DFT results

compound; space group; method; absorption of a small sphere in water (400 to 700 nm) [μm²/μm³]; absorption of a small sphere in water (700 to 1350 nm) [μm²/μm³]
YCo4Ga; F-43m; r2SCAN meta-GGA; 15; 5.5
Ti2NbP; Pnma; r2SCAN meta-GGA; 12; 4.2
MgPd6Cu2; P4_2/mnm; r2SCAN meta-GGA; 20; 4.2
MnGa2AsO8; Cmmm; r2SCAN+U; 5.0; 5.4
Y2TiPt3Ge4; P-4m2; r2SCAN meta-GGA; 16; 5.8
ZnIn2; I4/mcm; r2SCAN meta-GGA; 3.3; 0.97
HfCo2Zn; Fm-3m; r2SCAN meta-GGA; 14; 4.9
Nb6O; C2/m; r2SCAN meta-GGA; 11; 3.6
Nb2MoGa2; P4/mbm; r2SCAN meta-GGA; 11; 4.9
NdAgAs2; Pnma; r2SCAN meta-GGA; 11; 3.5
ZnP3; Pmmn; r2SCAN meta-GGA; 10; 1.6
SrC; C2/m; r2SCAN+rVV10; 36; 20